[ωB97M-V without VV10//ωB97X-D3(BJ)] gaseous Co(NMe2), name: (dimethylamido)cobalt (remark: a ground state's spin is unsure; spin-contaminated): permanent dipole moment (PDM) = 2.10 D
[PBE0-D3(BJ) on r²SCAN+rVV10 geometries] non-crystalline HfAl₂O₅, reaction Al-O + NH3 → Al-NH2 + H-O of one molecule with one Al-O bond, at a representative 1.79 Å Al–O bond, with the attacked Al coordinated by 4 O, and the leaving O by 1 Al and 2 Hf at 120° and 128° to that bond (remark: the same calculation in r2SCAN+rVV10 missed its lab check on reaction energies; a learned potential made the glass; other bonds change too; the search is unsure in glasses with a metal; the attacked bond doesn't fully break): reaction energy relative to the gas-phase molecule and the pristine glass (negative = exothermic) = 1.28 eV
[PBEsol ΔSCF on r²SCAN+rVV10 geometries] bare (1̄11) surface of monoclinic HfO₂, F atom (bonded to Hf of the surface) of reacted hexafluorobutadiene (split into C4F5 (on Hf and O) and F (on Hf)), coverage 0.76 × 10¹⁴ cm⁻² (remark: not checked against measurements; other products may be lower): shift in fluorine 1s binding energy from that of fluorine bonded to carbon at a distance of 1.35 Å in C₄F₆ vapour = -4.89 eV
[RPBE//rev-vdW-DF2] HfCp2 adsorbed on Si-terminated HfSi(210) (axes b < c < a) (remark: the same calculation in rev-vdW-DF2 missed its lab check): formation energy E_f with respect to solid hafnium and gaseous CH₄ and H₂ = 12.03 eV
[DD-RSH-CAM] cubic ZnTe, ruthenium interstitial (Ruᵢ) (remark: a lower state may be missing; spin-orbit coupling matters here, and is left out; less sure for a partly filled d or f shell; a charge may not be stable; this method missed its lab check): E(2+/1+) - E_VBM = 0.15 eV, E_CBM - E(2+/1+) = 2.65 eV, E(0/2-) - E_VBM = 2.72 eV, E_CBM - E(0/2-) = 0.09 eV
[harmonic transition-state theory on RPBE//rev-vdW-DF2] MoN(PF₃)₂* → Mo(PF₃)₂* + N* on the Mo/N-terminated β-Mo₂N(001) surface: log10 k_fwd (s⁻¹) at 200 °C = 5.8, log10 k_fwd (s⁻¹) at 300 °C = 7.0, log10 k_fwd (s⁻¹) at 400 °C = 7.8, log10 of the backward rate constant in site⁻¹ s⁻¹ at 300 °C and unit coverages = 6.4
[ωB97M-V//ωB97X-D3(BJ)] gaseous Mo(HCOO)(OH)F2: 2S + 1 of the lowest-energy spin state = 3
[r²SCAN] alpha-quartz SiO₂ [P3₂21], chromium at the silicon position (Cr_Si), spin magnetic moments of 3 and 4 μB in charge states -1 and -2, respectively, metastable in charge state -2 (remark: one charge would lose its carrier to a band; such barriers missed their lab check, and real ones can be far lower): classical barrier to electron trapping by the defect in charge state -1, from configuration-coordinate curves = 0.37 eV
[r²SCAN+rVV10] gadolinium-doped HfO₂ in the polar Pca2_1 phase, Gd on 6.25% of cation sites with compensating V_O on 1.56% of O sites, (111) thin film under -3% biaxial strain, one quasirandom Hf₃₀Gd₂O₆₃ supercell (remark: not checked against measurements): one third of the trace of the static dielectric tensor at fixed strain = 20.5, through-thickness static dielectric constant at fixed strain = 22.0, direction-averaged optical permittivity = 4.71, static dielectric constant along the long a axis at fixed strain = 17.9, static dielectric constant along b at fixed strain = 21.1, static dielectric constant parallel to the polarization axis c at constant strain = 22.5
[BEEF-vdW on rescaled rev-vdW-DF2 geometries] substitutional Ag at the Al site 2.7 Å below the Al-terminated γ-TiAl(110) surface, reference cell for Miller indices: 4 atoms (remark: the same calculation in rev-vdW-DF2 missed its lab check on pure metals): reaction energy ΔE for host + Ag(s) → Ag-substituted host + Al(s) = 1.03 eV, E_seg (vs. equivalent site 5.5 Å deep, negative when this site is preferred) = -0.08 eV
[ωB97X-D3(BJ)] gas-phase oxidative addition Ru(cymene) + SiH2Cl2 → Ru(SiH2Cl)(cymene)Cl, cymene: p-cymene: q_Hirshfeld(Ru) in the product = 0.29 e
[ωB97M-V//ωB97X-D3(BJ)] the gas-phase dissociation MoO2F2⁻ → MoO2F + F⁻ (remark: not checked against measurements): dissociation energy at 0 K = 4.41 eV
[HSE06 + Boltzmann transport with a constant relaxation time] Pd₂CaGe₂ [I4/mmm], r²SCAN geometry (remark: the same calculation in r2SCAN missed its lab check on Hall coefficients for a constant mean free path): weak-field ordinary Hall coefficient at 295 K with the magnetic field along the a axis = 1.50 ×10⁻¹⁰ m³/C, ordinary weak-field Hall coefficient at 295 K with the field along the c axis (negative for electron-like carriers) = 0.449 ×10⁻¹⁰ m³/C, directional mean of the ordinary Hall coefficient for ω_cτ ≪ 1 at 295 K (R_H < 0 for electrons) = 1.15 ×10⁻¹⁰ m³/C
[r²SCAN] amorphous 2:1:2 indium-gallium-zinc oxide, O atom (neighbours Ga at 1.82 Å (which has 4 O), Zn at 2.01 Å (4 O), In at 2.08 Å (4 O); 2.77 Å from the defect) at an O vacancy (charge +2; the missing O was bonded to 1 Ga and 3 Zn; nearest metals Ga at 2.1 Å, Zn at 2.2 Å, Zn at 2.3 Å, Zn at 2.7 Å and Zn at 3.2 Å) (remark: not checked against measurements; a learned potential made the glass; includes a lasting rearrangement of the glass; without the cell's charged background, about 0.2 eV higher per unit of positive charge; with the core hole its sign may differ): initial-state ΔBE(O 1s) vs. the O mean in the defect-free film = 0.59 eV, initial-state contribution to the O 1s binding energy shift, referenced to the same atom with no defect present = 0.67 eV
[ωB97X-D3(BJ)] the gas-phase protolysis WCl5 + HN(CH3)2 → W(N(CH3)2)Cl4 + HCl: d(W-Cl) for the reacting bond of reactant 1 = 2.30 angstrom, Mayer bond order of the reacting W-Cl bond in the first reactant = 1.10, Hirshfeld stockholder charge of the first reactant's tungsten atom = 0.51 e, r(H-N) for the reacting bond of reactant 2 = 1.01 angstrom, Mayer's bond order for the reacting hydrogen-nitrogen bond in the second-listed reactant = 0.98
[PBE0-D3(BJ)/SMD//B3LYP-D4 with no outer waters] aqueous conversion of [Ge(H2PO4)(OH)3(H2O)] (trigonal bipyramidal, singlet, ligand bound by 1 phosphoryl O, protonated at phosphoryl O ×2) to [Ge(H2PO4)(OH)3(H2O)2] (octahedral, singlet, ligand bound by 1 phosphoryl O, protonated at phosphoryl O ×2), balanced by liquid water; ligand, in any protonation state: phosphate (remark: not checked against measurements): standard Gibbs energy change at 25 °C = 29.1 kJ mol⁻¹
[r²SCAN+rVV10] polar orthorhombic (Pca21) Hf0.5Zr0.5O2 with Ge on 6.25% of the cation sites, (111) film at +2% biaxial strain, one quasi-random Hf15Zr15Ge2O64 cell: average Bader charge per Ge atom = 2.52 e, average Bader charge per Hf atom = 2.73 e, average Bader charge per Zr atom = 2.69 e, average Bader charge per O atom = -1.35 e
[ωB97M-V//ωB97X-D3(BJ)] the gas-phase dissociation WMe6 → WMe5 + CH3 (remark: not checked against measurements): 0 K bond dissociation energy = 1.51 eV
[HSE06 on r²SCAN geometries] amorphous In-Zn oxide (In:Zn = 5:1), O atom (neighbours In at 2.13 Å (which has 4 O), In at 2.13 Å (5 O), In at 2.30 Å (4 O), In at 2.45 Å (6 O); 2.48 Å from the defect) at an O vacancy (charge +1; the missing O was bonded to 3 In and 1 Zn; nearest metals In at 1.7 Å, Zn at 2.4 Å, In at 2.7 Å, In at 2.9 Å and In at 2.9 Å) (remark: not checked against measurements; a learned potential made the glass; it may ionize in a larger cell; this form is never the stable one in HSE06): ¹⁷O Fermi contact term = -120 MHz, principal ¹⁷O hyperfine coupling constant of smallest magnitude = -110 MHz, intermediate-magnitude principal value of the ¹⁷O hyperfine tensor = -110 MHz, oxygen-17 principal hyperfine parameter A of largest magnitude = -141 MHz
[HSE] zinc-blende SiC, chlorine interstitial (Clᵢ), charge state +1 (remark: from a small supercell, whose images affect the defect strongly): distance between Cl and its nearest C neighbour = 1.65 angstrom, k_stretch(Cl–C) for the nearest C = 27.4 eV/Å², distance between Cl and its nearest Si neighbour = 1.93 angstrom, k_stretch(Cl–Si) for the nearest Si = 25.6 eV/Å², interatomic distance r_Cl–C (2nd nearest C) = 2.21 angstrom, Cl–C stretching force constant for the 2nd nearest C atom = 7.5 eV/Å²
[r²SCAN] α-Al2O3 [R-3c], Ga on Al's site next to interstitial H, charge +1, atom: Ga with 6 O at 1.86 to 2.28 Å, part of the defect: ground-state partial charge on gallium from Bader analysis = 1.98 e
[PBEsol + defect scattering theory] CaAl₂ [Fd3̄m], chlorine at the calcium position (Cl_Ca) (remark: not checked against measurements): residual resistivity increase per at.% of defects, dilute limit = 16.4 μΩ cm per at.%
[r²SCAN+rVV10//rev-vdW-DF2] atomic Cl adsorbed on Co/Si-terminated CoSi(100) (remark: the same calculation in rev-vdW-DF2 missed its lab check; the slab's lower magnetic state isn't used): chemisorption or physisorption energy (negative if bound) = -3.55 eV, E_f (vs. HCl(g), H₂(g)) = -1.28 eV
[r²SCAN ΔSCF on r²SCAN+rVV10 geometries] clean (110) surface of RuAl, Cl atom (in Cl2MoO2; bonded to Mo) of reacted MoO2Cl2 (split into Cl2MoO (on Al and Ru) and O (on Al and Ru)), coverage 1.00 × 10¹⁴ cm⁻² (remark: its lab check passed, but had no case like this; other products may be lower): Cl 2p3/2 core-level binding energy relative to E_F (calibrated against one experimental peak) = 198.16 eV